## anatase TiO2 with 2 Y for Ti and 1 W for Ti in 16 formula units, lowest arrangement found, stress-free, space group P1
r²SCAN+rVV10 results
remark: not checked against measurements
mean bond distance around Ti: 1.938 Å
minimum bond length around Ti: 1.743 Å
Ti effective coordination number: 5.6
largest titanium shift from the ideal position: 0.26 Å
mean bond distance around W: 1.890 Å
minimum bond length around W: 1.777 Å